Relaxed structures from a DFT study of interstitial F at the Σ5 (210)[001] symmetric tilt grain boundary in fluorite NiSi2

They can include metastable forms and reference structures, such as a clean host or a free molecule. Learned potentials proposed many of the starting structures, and made any amorphous part.

A slab (1 F, 84 Ni and 168 Si atoms), relaxed in r2SCAN with the first 42 atoms held:
253
Lattice="10.7722 0 0 5.3861 12.0437 0 0 0 38.74" pbc="T T F"
Si 4.012 5.509 17.195
Si 6.872 5.541 17.186
Si 9.374 5.605 17.165
Si 12.158 5.59 17.237
Si 12.091 11.531 17.195
Si 6.681 11.626 17.165
Si 9.465 11.612 17.237
Si 14.951 11.562 17.186
Ni 5.518 3.776 17.561
Ni 10.69 3.77 17.592
Ni 7.997 9.792 17.592
Ni 13.597 9.798 17.561
Si 9.658 1.778 18.172
Si 6.965 7.8 18.172
Si 6.601 1.78 18.279
Si 3.908 7.803 18.279
Si 2.777 2.06 18.673
Si 10.856 8.082 18.673
Si 12.164 4.05 19.293
Si 4.039 4.059 19.288
Ni 2.717 5.968 19.281
Si 9.471 10.072 19.293
Si 12.118 10.081 19.288
Ni 10.796 11.989 19.281
Si 9.286 4.133 19.361
Si 6.593 10.155 19.361
Si 6.804 3.947 19.474
Si 14.883 9.969 19.474
Ni 10.624 0.05 19.753
Ni 7.931 6.073 19.753
Si 1.223 1.742 20.458
Si 4.324 1.721 20.476
Ni 6.716 1.801 20.549
Si 9.167 1.834 20.487
Si 12.403 7.743 20.476
Ni 4.023 7.823 20.549
Si 9.302 7.764 20.458
Si 6.474 7.856 20.487
Ni 10.736 3.636 21.116
Ni 8.043 9.658 21.116
Ni 5.267 3.76 21.173
Ni 13.346 9.782 21.173
F 10.176 7.44 5.033
Si 9.408 1.751 6.485
Si 9.551 7.632 6.492
Si 7.194 7.975 6.678
Si 1.008 2.132 6.786
Ni 10.767 0.035 7.127
Ni 8.19 5.87 7.154
Si 9.736 4.09 7.454
Ni 8.876 9.539 7.472
Si 14.766 10.233 7.55
Si 6.744 10.268 7.516
Si 6.579 4.193 7.571
Si 12.29 10.13 7.575
Si 4.061 4.226 7.652
Ni 12.221 4.191 7.702
Ni 2.845 2.308 8.204
Ni 7.956 2.345 8.154
Ni 10.94 8.31 8.176
Ni 5.396 8.407 8.16
Si 6.634 0.44 8.504
Si 4.127 0.492 8.641
Si 12.203 6.428 8.553
Si 4.023 6.569 8.616
Si 1.432 0.584 8.771
Si 9.36 0.582 8.777
Si 6.737 6.566 8.758
Si 9.523 6.571 8.813
Ni 8.1 10.84 9.428
Ni 10.751 4.78 9.51
Ni 5.374 4.851 9.53
Ni 13.491 10.84 9.509
Si 9.45 9.021 9.775
Si 1.405 3.027 9.865
Si 6.718 3.025 9.915
Si 9.385 2.98 9.88
Si 4.056 9.009 9.905
Si 6.753 9.027 9.921
Si 12.152 9.023 9.941
Si 4.092 2.977 9.953
Ni 5.44 1.18 10.54
Ni 10.79 1.215 10.549
Ni 13.479 7.197 10.504
Ni 8.101 7.231 10.579
Si 6.747 11.444 11.136
Si 9.463 11.454 11.125
Si 4.031 5.449 11.195
Si 6.757 5.447 11.189
Si 9.432 5.428 11.185
Si 12.151 5.426 11.156
Si 12.127 11.447 11.172
Si 14.844 11.465 11.181
Ni 5.397 9.636 11.749
Ni 2.729 3.618 11.789
Ni 8.089 3.618 11.752
Ni 10.778 9.649 11.768
Si 1.356 1.84 12.317
Si 4.075 1.805 12.31
Si 6.758 1.804 12.31
Si 9.441 1.826 12.317
Si 4.048 7.827 12.293
Si 6.748 7.85 12.335
Si 12.136 7.835 12.284
Si 9.445 7.862 12.326
Ni 2.713 0.039 12.935
Ni 8.093 0.03 12.975
Ni 5.394 6.063 12.982
Ni 10.806 6.063 12.967
Si 6.736 4.252 13.524
Si 9.456 4.264 13.521
Si 6.761 10.284 13.515
Si 14.821 10.271 13.522
Si 4.058 4.246 13.586
Si 12.138 4.253 13.569
Si 9.437 10.279 13.559
Si 12.129 10.27 13.569
Ni 5.414 2.422 14.089
Ni 10.773 2.45 14.1
Ni 13.482 8.446 14.071
Ni 8.086 8.474 14.108
Si 1.377 0.688 14.74
Si 9.429 0.662 14.743
Si 6.735 6.69 14.747
Si 9.46 6.713 14.749
Si 6.759 0.646 14.756
Si 4.037 0.671 14.767
Si 4.058 6.672 14.757
Si 12.12 6.696 14.783
Ni 8.097 4.906 15.272
Ni 5.407 10.926 15.274
Ni 2.702 4.896 15.373
Ni 10.78 10.921 15.364
Si 4.08 3.054 15.944
Si 6.776 3.056 15.861
Si 9.421 3.098 15.858
Si 4.077 9.079 15.853
Si 6.729 9.12 15.861
Si 12.157 9.078 15.938
Si 12.103 3.087 15.954
Si 9.414 9.112 15.956
Ni 2.688 1.304 16.549
Ni 8.098 1.272 16.566
Ni 5.4 7.297 16.566
Ni 10.767 7.328 16.557
Si 12.157 5.449 21.507
Si 4.002 5.647 21.487
Si 9.464 11.47 21.507
Si 12.081 11.669 21.487
Si 9.383 5.471 21.585
Si 6.691 11.493 21.585
Si 6.712 5.464 21.666
Si 14.791 11.485 21.666
Ni 2.716 1.215 22.196
Ni 10.795 7.237 22.196
Ni 8.157 1.229 22.425
Ni 5.464 7.251 22.425
Si 1.355 3.011 22.843
Si 6.722 3.005 22.782
Si 9.434 9.033 22.842
Si 14.801 9.027 22.783
Si 4.015 3.033 22.877
Si 9.463 3.027 22.934
Si 6.77 9.049 22.934
Si 12.095 9.055 22.876
Ni 8.104 4.832 23.442
Ni 2.672 4.867 23.364
Ni 5.411 10.854 23.442
Ni 10.751 10.889 23.364
Si 1.388 0.596 24.016
Si 4.038 0.62 24.006
Si 9.468 6.618 24.016
Si 12.117 6.642 24.006
Si 6.736 0.591 24.078
Si 9.473 0.592 24.11
Si 4.043 6.613 24.079
Si 6.78 6.614 24.11
Ni 5.386 2.395 24.643
Ni 13.466 8.417 24.643
Ni 10.85 2.389 24.691
Ni 8.157 8.411 24.691
Si 4.048 4.213 25.195
Si 6.739 4.181 25.232
Si 9.46 4.192 25.241
Si 12.16 4.22 25.221
Si 6.767 10.214 25.241
Si 9.467 10.241 25.221
Si 12.127 10.235 25.195
Si 14.818 10.203 25.232
Ni 10.803 6.005 25.79
Ni 8.11 12.027 25.789
Ni 5.392 5.979 25.869
Ni 13.471 12.001 25.869
Si 4.072 1.77 26.445
Si 12.151 7.791 26.445
Si 1.394 1.758 26.468
Si 6.736 1.777 26.458
Si 9.443 1.756 26.452
Si 4.043 7.799 26.458
Si 6.75 7.778 26.452
Si 9.473 7.779 26.468
Ni 2.746 3.577 27.003
Ni 8.095 3.551 27.009
Ni 5.402 9.573 27.009
Ni 10.825 9.599 27.003
Si 9.423 5.381 27.587
Si 12.162 5.386 27.581
Si 6.73 11.403 27.587
Si 9.469 11.408 27.581
Si 6.748 5.34 27.678
Si 4.068 5.363 27.678
Si 12.148 11.385 27.678
Si 14.827 11.362 27.678
Ni 10.784 1.121 28.191
Ni 5.409 1.159 28.22
Ni 8.091 7.142 28.191
Ni 13.488 7.181 28.22
Si 1.337 2.937 28.802
Si 9.416 8.958 28.802
Si 4.051 2.944 28.889
Si 9.451 2.913 28.853
Si 6.758 8.935 28.853
Si 12.13 8.966 28.889
Si 6.77 2.967 28.96
Si 4.077 8.989 28.96
Ni 10.787 4.752 29.221
Ni 8.094 10.774 29.221
Ni 5.402 4.742 29.411
Ni 13.481 10.764 29.411
Si 3.985 0.49 29.996
Si 6.825 0.529 30.021
Si 12.064 6.512 29.996
Si 4.132 6.551 30.021
Si 9.498 0.491 30.105
Si 6.805 6.513 30.105
Si 1.238 0.383 30.212
Si 9.317 6.404 30.212
Ni 2.581 2.253 30.549
Ni 10.66 8.275 30.549
Ni 8.192 2.323 30.627
Ni 5.5 8.345 30.627
Si 9.596 4.1 31.179
Si 12.042 4.114 31.161
Si 6.903 10.122 31.179
Si 9.349 10.136 31.161
Si 4.047 4.04 31.254
Si 12.126 10.062 31.254
Ni 2.7 5.903 31.626
Ni 10.779 11.925 31.626
Si 6.528 1.871 32.075
Si 3.835 7.893 32.075
Si 4.155 1.775 32.237
Si 12.234 7.796 32.237

A slab (1 F, 84 Ni and 168 Si atoms), relaxed in r2SCAN with the first 42 atoms held:
253
Lattice="10.7722 0 0 5.3861 12.0437 0 0 0 38.74" pbc="T T F"
Si 4.012 5.509 17.195
Si 6.872 5.541 17.186
Si 9.374 5.605 17.165
Si 12.158 5.59 17.237
Si 12.091 11.531 17.195
Si 6.681 11.626 17.165
Si 9.465 11.612 17.237
Si 14.951 11.562 17.186
Ni 5.518 3.776 17.561
Ni 10.69 3.77 17.592
Ni 7.997 9.792 17.592
Ni 13.597 9.798 17.561
Si 9.658 1.778 18.172
Si 6.965 7.8 18.172
Si 6.601 1.78 18.279
Si 3.908 7.803 18.279
Si 2.777 2.06 18.673
Si 10.856 8.082 18.673
Si 12.164 4.05 19.293
Si 4.039 4.059 19.288
Ni 2.717 5.968 19.281
Si 9.471 10.072 19.293
Si 12.118 10.081 19.288
Ni 10.796 11.989 19.281
Si 9.286 4.133 19.361
Si 6.593 10.155 19.361
Si 6.804 3.947 19.474
Si 14.883 9.969 19.474
Ni 10.624 0.05 19.753
Ni 7.931 6.073 19.753
Si 1.223 1.742 20.458
Si 4.324 1.721 20.476
Ni 6.716 1.801 20.549
Si 9.167 1.834 20.487
Si 12.403 7.743 20.476
Ni 4.023 7.823 20.549
Si 9.302 7.764 20.458
Si 6.474 7.856 20.487
Ni 10.736 3.636 21.116
Ni 8.043 9.658 21.116
Ni 5.267 3.76 21.173
Ni 13.346 9.782 21.173
F 6.751 4.809 6.119
Si 9.386 1.664 6.429
Si 9.074 7.987 6.785
Si 11.7 2.119 6.852
Ni 8.275 5.916 7.134
Ni 5.36 11.976 7.123
Si 6.278 3.825 7.388
Si 9.775 4.035 7.452
Si 3.903 4.162 7.649
Si 12.128 10.148 7.635
Si 6.954 10.201 7.59
Si 14.663 10.193 7.556
Ni 12.245 4.152 7.73
Ni 9.361 10.051 7.688
Ni 7.924 2.36 8.084
Ni 10.908 8.259 8.227
Ni 5.353 8.46 8.185
Ni 2.778 2.192 8.252
Si 4.098 0.361 8.589
Si 6.632 0.476 8.585
Si 12.211 6.4 8.556
Si 4.038 6.585 8.565
Si 9.34 0.568 8.746
Si 6.771 6.666 8.665
Si 1.38 0.463 8.783
Si 9.515 6.539 8.824
Ni 5.434 4.832 9.374
Ni 10.752 4.746 9.52
Ni 13.432 10.854 9.506
Ni 8.082 10.809 9.581
Si 1.381 2.987 9.893
Si 4.09 2.98 9.921
Si 6.744 3.002 9.931
Si 9.362 2.963 9.86
Si 6.732 8.996 9.901
Si 9.479 9.015 9.871
Si 14.802 9.038 9.907
Si 12.155 9.002 9.966
Ni 5.422 1.178 10.529
Ni 10.746 1.185 10.542
Ni 13.504 7.179 10.49
Ni 8.101 7.225 10.576
Si 4.079 5.425 11.112
Si 6.749 5.439 11.112
Si 12.16 5.418 11.144
Si 9.431 5.421 11.18
Si 14.812 11.446 11.182
Si 6.714 11.452 11.202
Si 9.474 11.46 11.19
Si 12.108 11.453 11.196
Ni 5.378 9.624 11.748
Ni 2.748 3.625 11.765
Ni 8.084 3.62 11.75
Ni 10.801 9.637 11.805
Si 1.355 1.835 12.3
Si 4.071 1.802 12.307
Si 6.75 1.806 12.305
Si 9.428 1.822 12.319
Si 4.044 7.81 12.291
Si 6.747 7.842 12.326
Si 12.161 7.818 12.293
Si 9.438 7.853 12.333
Ni 5.397 6.041 12.939
Ni 8.084 0.027 12.98
Ni 2.707 0.051 12.976
Ni 10.81 6.061 12.956
Si 6.736 4.25 13.515
Si 9.455 4.265 13.513
Si 6.753 10.279 13.519
Si 14.813 10.266 13.529
Si 4.06 4.244 13.572
Si 12.15 4.258 13.555
Si 9.438 10.28 13.577
Si 12.132 10.264 13.596
Ni 5.414 2.418 14.084
Ni 10.782 2.455 14.084
Ni 13.491 8.436 14.083
Ni 8.08 8.474 14.107
Si 9.431 0.666 14.74
Si 4.068 6.659 14.738
Si 6.73 6.681 14.724
Si 9.46 6.712 14.742
Si 6.753 0.642 14.761
Si 1.373 0.696 14.76
Si 4.037 0.676 14.786
Si 12.12 6.691 14.782
Ni 8.097 4.907 15.268
Ni 5.402 10.927 15.276
Ni 2.705 4.894 15.368
Ni 10.775 10.919 15.38
Si 4.079 3.054 15.942
Si 6.776 3.059 15.857
Si 9.424 3.101 15.852
Si 4.08 9.075 15.857
Si 6.727 9.12 15.86
Si 12.159 9.073 15.942
Si 12.105 3.087 15.95
Si 9.409 9.107 15.958
Ni 2.687 1.307 16.561
Ni 8.101 1.275 16.563
Ni 5.404 7.291 16.555
Ni 10.766 7.326 16.555
Si 12.157 5.449 21.508
Si 3.998 5.646 21.485
Si 9.462 11.473 21.501
Si 12.08 11.671 21.483
Si 9.383 5.471 21.585
Si 6.691 11.494 21.585
Si 6.715 5.462 21.667
Si 14.791 11.486 21.666
Ni 2.715 1.218 22.197
Ni 10.794 7.236 22.197
Ni 8.159 1.232 22.423
Ni 5.463 7.246 22.423
Si 1.352 3.009 22.849
Si 6.723 3.007 22.784
Si 9.433 9.032 22.841
Si 14.802 9.025 22.779
Si 4.015 3.036 22.877
Si 9.465 3.027 22.94
Si 6.766 9.046 22.93
Si 12.093 9.054 22.874
Ni 8.109 4.833 23.447
Ni 2.668 4.866 23.37
Ni 5.413 10.855 23.442
Ni 10.748 10.894 23.354
Si 1.386 0.601 24.018
Si 4.036 0.624 24.007
Si 9.471 6.618 24.022
Si 12.112 6.64 24.011
Si 6.734 0.595 24.07
Si 9.474 0.594 24.107
Si 4.045 6.608 24.076
Si 6.777 6.609 24.11
Ni 5.387 2.398 24.644
Ni 13.467 8.416 24.642
Ni 10.846 2.388 24.708
Ni 8.15 8.408 24.686
Si 4.044 4.21 25.203
Si 6.744 4.179 25.235
Si 12.159 4.219 25.228
Si 6.771 10.217 25.237
Si 9.457 10.246 25.203
Si 12.123 10.237 25.18
Si 14.816 10.205 25.224
Si 9.46 4.194 25.252
Ni 10.803 6.007 25.811
Ni 8.106 12.037 25.792
Ni 5.396 5.973 25.878
Ni 13.468 12.003 25.856
Si 4.076 1.771 26.447
Si 4.044 7.788 26.44
Si 12.154 7.793 26.447
Si 1.38 1.751 26.493
Si 6.74 1.781 26.455
Si 9.444 1.751 26.472
Si 6.759 7.774 26.453
Si 9.46 7.778 26.469
Ni 8.096 3.55 27.019
Ni 2.741 3.571 27.019
Ni 5.405 9.573 27.006
Ni 10.81 9.601 26.968
Si 9.422 5.38 27.607
Si 12.166 5.386 27.596
Si 6.735 11.404 27.583
Si 9.472 11.409 27.57
Si 12.136 11.379 27.65
Si 6.75 5.34 27.691
Si 4.075 5.355 27.69
Si 14.813 11.361 27.652
Ni 10.761 1.094 28.241
Ni 5.423 1.158 28.226
Ni 8.09 7.147 28.215
Ni 13.499 7.182 28.233
Si 1.329 2.93 28.815
Si 9.437 8.955 28.8
Si 12.095 8.952 28.841
Si 4.061 2.942 28.894
Si 9.453 2.935 28.873
Si 6.76 8.939 28.853
Si 4.084 8.965 28.874
Si 6.783 2.971 28.976
Ni 10.793 4.763 29.247
Ni 8.107 10.757 29.209
Ni 5.407 4.755 29.441
Ni 13.469 10.711 29.368
Si 3.991 0.48 29.991
Si 6.836 0.527 30.013
Si 12.086 6.501 30.003
Si 4.136 6.577 30.038
Si 6.792 6.551 30.112
Si 1.279 0.379 30.2
Si 9.494 0.439 30.207
Si 9.321 6.421 30.246
Ni 2.591 2.242 30.546
Ni 8.209 2.3 30.646
Ni 10.702 8.293 30.558
Ni 5.452 8.438 30.648
Si 9.602 4.107 31.21
Si 12.05 4.094 31.184
Si 9.352 10.142 31.166
Si 6.922 10.183 31.185
Si 4.062 3.989 31.263
Si 12.144 10.096 31.299
Si 14.674 10.139 31.347
Ni 2.72 5.861 31.644
Ni 10.793 11.933 31.625
Si 6.517 1.896 32.086
Si 12.241 7.755 32.221
Si 4.133 1.74 32.262
Si 3.927 7.727 32.253

A slab (84 Ni and 168 Si atoms), relaxed in r2SCAN with the first 42 atoms held:
252
Lattice="10.7722 0 0 5.3861 12.0437 0 0 0 38.74" pbc="T T F"
Si 4.012 5.509 17.195
Si 6.872 5.541 17.186
Si 9.374 5.605 17.165
Si 12.158 5.59 17.237
Si 12.091 11.531 17.195
Si 6.681 11.626 17.165
Si 9.465 11.612 17.237
Si 14.951 11.562 17.186
Ni 5.518 3.776 17.561
Ni 10.69 3.77 17.592
Ni 7.997 9.792 17.592
Ni 13.597 9.798 17.561
Si 9.658 1.778 18.172
Si 6.965 7.8 18.172
Si 6.601 1.78 18.279
Si 3.908 7.803 18.279
Si 2.777 2.06 18.673
Si 10.856 8.082 18.673
Si 12.164 4.05 19.293
Si 4.039 4.059 19.288
Ni 2.717 5.968 19.281
Si 9.471 10.072 19.293
Si 12.118 10.081 19.288
Ni 10.796 11.989 19.281
Si 9.286 4.133 19.361
Si 6.593 10.155 19.361
Si 6.804 3.947 19.474
Si 14.883 9.969 19.474
Ni 10.624 0.05 19.753
Ni 7.931 6.073 19.753
Si 1.223 1.742 20.458
Si 4.324 1.721 20.476
Ni 6.716 1.801 20.549
Si 9.167 1.834 20.487
Si 12.403 7.743 20.476
Ni 4.023 7.823 20.549
Si 9.302 7.764 20.458
Si 6.474 7.856 20.487
Ni 10.736 3.636 21.116
Ni 8.043 9.658 21.116
Ni 5.267 3.76 21.173
Ni 13.346 9.782 21.173
Si 9.437 1.69 6.457
Si 0.998 2.118 6.822
Si 9.096 7.893 6.768
Ni 5.403 11.995 7.127
Ni 8.221 5.806 7.163
Si 9.803 4.04 7.431
Si 6.572 4.194 7.549
Ni 9.309 9.987 7.641
Si 6.936 10.198 7.589
Si 12.166 10.152 7.627
Si 14.712 10.2 7.566
Si 4.054 4.186 7.655
Ni 12.274 4.168 7.717
Ni 7.999 2.357 8.133
Ni 2.855 2.236 8.205
Ni 10.93 8.277 8.217
Ni 5.353 8.433 8.201
Si 4.128 0.377 8.56
Si 6.653 0.497 8.563
Si 12.222 6.417 8.558
Si 4.034 6.564 8.591
Si 6.728 6.603 8.641
Si 1.433 0.506 8.771
Si 9.384 0.561 8.758
Si 9.516 6.551 8.814
Ni 5.375 4.833 9.511
Ni 10.767 4.763 9.5
Ni 13.448 10.863 9.502
Ni 8.105 10.826 9.552
Si 9.474 9.012 9.848
Si 1.414 3 9.856
Si 6.728 3.013 9.893
Si 9.4 2.972 9.876
Si 6.751 9.005 9.894
Si 14.806 9.04 9.913
Si 4.083 2.972 9.952
Si 12.16 9.012 9.963
Ni 5.431 1.177 10.522
Ni 10.79 1.196 10.541
Ni 13.5 7.193 10.507
Ni 8.097 7.218 10.558
Si 12.158 5.425 11.146
Si 4.042 5.435 11.182
Si 6.754 5.447 11.156
Si 9.431 5.419 11.164
Si 6.741 11.452 11.188
Si 9.481 11.463 11.181
Si 12.114 11.454 11.188
Si 14.835 11.456 11.174
Ni 8.089 3.616 11.739
Ni 5.394 9.633 11.745
Ni 2.72 3.618 11.787
Ni 10.797 9.639 11.798
Si 1.357 1.832 12.318
Si 4.073 1.805 12.3
Si 6.756 1.806 12.298
Si 9.441 1.823 12.311
Si 4.053 7.822 12.299
Si 6.75 7.84 12.319
Si 12.153 7.824 12.298
Si 9.437 7.853 12.326
Ni 10.803 6.06 12.95
Ni 2.719 0.049 12.974
Ni 8.094 0.028 12.972
Ni 5.398 6.054 12.973
Si 6.74 4.252 13.512
Si 9.453 4.262 13.512
Si 6.76 10.284 13.518
Si 14.82 10.267 13.524
Si 4.058 4.246 13.578
Si 12.135 4.253 13.565
Si 9.442 10.279 13.574
Si 12.136 10.267 13.587
Ni 5.416 2.422 14.079
Ni 10.772 2.449 14.096
Ni 13.492 8.44 14.082
Ni 8.081 8.474 14.103
Si 9.429 0.662 14.742
Si 6.735 6.687 14.74
Si 9.458 6.713 14.74
Si 6.758 0.645 14.753
Si 1.375 0.694 14.755
Si 4.042 0.677 14.785
Si 4.066 6.666 14.755
Si 12.118 6.692 14.775
Ni 8.098 4.907 15.268
Ni 5.405 10.925 15.275
Ni 2.702 4.896 15.369
Ni 10.782 10.921 15.374
Si 4.081 3.054 15.941
Si 6.776 3.06 15.856
Si 9.42 3.1 15.856
Si 4.081 9.077 15.857
Si 6.728 9.119 15.859
Si 12.16 9.076 15.941
Si 12.103 3.086 15.952
Si 9.412 9.11 15.955
Ni 2.687 1.307 16.558
Ni 8.097 1.274 16.564
Ni 5.404 7.294 16.565
Ni 10.767 7.327 16.552
Si 12.158 5.448 21.509
Si 3.999 5.646 21.486
Si 9.463 11.473 21.502
Si 12.08 11.671 21.483
Si 9.383 5.471 21.585
Si 6.691 11.494 21.584
Si 6.716 5.461 21.668
Si 14.792 11.485 21.666
Ni 2.715 1.216 22.197
Ni 10.795 7.235 22.197
Ni 8.16 1.23 22.423
Ni 5.464 7.245 22.424
Si 1.353 3.008 22.849
Si 6.724 3.006 22.783
Si 9.434 9.031 22.841
Si 14.802 9.024 22.779
Si 4.016 3.034 22.877
Si 9.467 3.026 22.941
Si 6.768 9.045 22.93
Si 12.095 9.052 22.874
Ni 8.11 4.832 23.447
Ni 2.67 4.864 23.371
Ni 5.414 10.853 23.442
Ni 10.749 10.893 23.354
Si 1.388 0.599 24.018
Si 4.037 0.622 24.006
Si 9.473 6.616 24.023
Si 12.113 6.638 24.011
Si 6.736 0.593 24.07
Si 9.475 0.592 24.107
Si 4.047 6.605 24.077
Si 6.778 6.607 24.11
Ni 5.389 2.396 24.644
Ni 13.468 8.413 24.642
Ni 10.848 2.385 24.708
Ni 8.152 8.406 24.687
Si 4.046 4.208 25.203
Si 6.746 4.176 25.235
Si 12.162 4.216 25.228
Si 6.772 10.214 25.237
Si 9.46 10.243 25.204
Si 12.124 10.234 25.18
Si 14.818 10.202 25.225
Si 9.462 4.191 25.251
Ni 10.806 6.003 25.811
Ni 8.109 12.033 25.792
Ni 5.398 5.97 25.879
Ni 13.47 12 25.856
Si 4.079 1.767 26.448
Si 4.046 7.785 26.441
Si 12.157 7.79 26.447
Si 1.382 1.748 26.492
Si 9.446 1.748 26.472
Si 6.742 1.778 26.455
Si 6.761 7.771 26.453
Si 9.463 7.775 26.469
Ni 8.098 3.546 27.019
Ni 2.745 3.568 27.019
Ni 5.408 9.569 27.007
Ni 10.813 9.597 26.97
Si 9.424 5.375 27.607
Si 12.168 5.382 27.596
Si 6.738 11.4 27.584
Si 9.475 11.405 27.57
Si 6.753 5.336 27.691
Si 4.078 5.351 27.691
Si 12.14 11.375 27.651
Si 14.815 11.357 27.652
Ni 10.764 1.091 28.24
Ni 5.426 1.153 28.226
Ni 8.093 7.143 28.215
Ni 13.501 7.178 28.234
Si 1.333 2.926 28.815
Si 12.099 8.948 28.843
Si 9.439 8.95 28.8
Si 4.064 2.937 28.894
Si 9.455 2.93 28.873
Si 6.763 8.935 28.853
Si 4.087 8.961 28.875
Si 6.786 2.966 28.975
Ni 10.796 4.759 29.247
Ni 8.109 10.753 29.209
Ni 5.41 4.75 29.441
Ni 13.474 10.707 29.371
Si 3.994 0.476 29.992
Si 6.839 0.523 30.014
Si 12.089 6.496 30.003
Si 4.139 6.571 30.037
Si 6.796 6.546 30.111
Si 1.28 0.375 30.2
Si 9.498 0.437 30.206
Si 9.324 6.416 30.246
Ni 2.594 2.237 30.546
Ni 8.211 2.296 30.647
Ni 10.705 8.288 30.558
Ni 5.456 8.431 30.647
Si 9.605 4.103 31.21
Si 12.053 4.09 31.184
Si 9.355 10.137 31.167
Si 6.925 10.178 31.185
Si 4.066 3.983 31.262
Si 12.145 10.092 31.299
Si 14.677 10.132 31.351
Ni 2.723 5.856 31.644
Ni 10.796 11.929 31.625
Si 6.517 1.894 32.085
Si 12.247 7.752 32.22
Si 4.134 1.734 32.263
Si 3.931 7.721 32.252
